Computed values

1. WMoTe4, two-dimensional crystal: HSE06 ionization potential 5.2 eV
2. anti-PbCl2-type Rb2Te, (010)-oriented surface, t_film = 8.2 Å: vdW-DF3-opt2 ionization potential 3.5 eV; vs observed: Rb2Te (phase not stated): ionisation energy 3.7 eV (photoemission threshold)
3. Ge2Bi2Se5 (Cm, No. 8), (010)-oriented surface, t_film = 11.5 Å: HSEsol ionization potential 5.1 eV
4. Cs2In2As2O (C2/m), (010) surface, 6.5 Å film: AM05 ionization potential 3.5 eV
5. Bi2Se2Te (R3m, No. 160), two-dimensional crystal, 1 layer thick: r2SCAN+D4 (remark: doubtful) ionization potential 5.6 eV
6. BaGaTaO5 (C2/c, No. 15), (010)-oriented surface, t_film = 9.4 Å: r2SCAN ionization potential 5.2 eV
7. La5PAs4 (Immm, No. 71), (100)-oriented surface, t_film = 8.6 Å: PBEsol ionization potential 3.4 eV
8. LiSn3BiTe5, (11-20)-cut slab, slab thickness of about 9 Å, surface indexed in the ordered cell: r2SCAN ionization potential 4.6 eV